substrate-free Hf$_{0.5}$Zr$_{0.5}$O$_{2}$ film 6 cation layers thick, cut parallel to the (001) plane of the monoclinic P21/c crystal, Hf and Zr on alternating planes, 2×1 lateral cell, bare faces, 2 Nd_Hf + 1 V_O in each 53 Å² cell, dopants in the outermost cation plane of the face that had the lower vacuum level prior to doping by r2SCAN+rVV10 (remark: this method missed its lab check; includes a lasting rearrangement of the host) -> neodymium segregation energy relative to the mid-slab position, negative values favorable -0.951 eV per Nd